DFT results

formula & space group & system & functional & result \\
\hline
La4MnO7 & P63mc & - & PBE+U & unit cell dimension a 8.550 Å; c-axis lattice parameter 6.160 Å \\
Hf3P2S3 & P-62m & +2.4% uniaxial strain along [11-20] & PBEsol & unit cell dimension a 7.016 Å; c-axis lattice parameter 3.485 Å; mass density 7.627 g/cm3; mean NN distance 2.536 Å; shortest P–neighbor distance in the first coordination shell 2.760 Å; maximum distance from P to its first-shell neighbors 2.804 Å \\
AlScN2 & C2/m & - & PBE & unit cell dimension a 13.49 Å; cell parameter along the b axis 3.033 Å; c-axis lattice parameter 6.049 Å; mass density 4.130 g/cm3; mean NN distance 2.096 Å; cell angle beta (conventional cell) 103.0 ° \\
Ta2ScLuO8 & P2 & - & PBE & unit cell dimension a 4.919 Å; cell parameter along the b axis 5.776 Å; c-axis lattice parameter 5.203 Å; mass density 7.979 g/cm3; mean NN distance 1.976 Å; cell angle beta (conventional cell) 92.14 ° \\